DFT results

r2SCAN + T-matrix and Boltzmann transport run on 4H-silicon carbide, substitutional iron impurity at the silicon site (Fe_Si), polytype 4H, Si h-site, defect charge -1, spin 2S = 5, no carrier-phonon scattering, N_def = 1×10²⁰ cm⁻³, orientational average (remark: this method missed its lab check on dopants that give free carriers; the defect's scattering is probably a little low; leaves out scattering by the defect's spin or reorientation) finished: lattice thermal conductivity at room temperature with defect scattering from force-constant changes only = 318 W/mK
PBEsol (partly with r2SCAN force constants) + T-matrix and Boltzmann transport run on wurtzite aluminum nitride, substitutional selenium impurity at the nitrogen site (Se_N), charge state -1, free-carrier scattering neglected, defect concentration 1 × 10²⁰ cm⁻³, directionally averaged (remark: the same calculation in r2SCAN missed its lab check on dopants that give free carriers; the defect's scattering is probably a little low) finished: k_L (T = 300 K, boundary scattering length 20 nm) = 23.4 W/mK, k_L (T = 300 K, boundary scattering length 100 nm) = 42.0 W/mK, k_L (T = 300 K, boundary scattering length 1000 nm) = 63.6 W/mK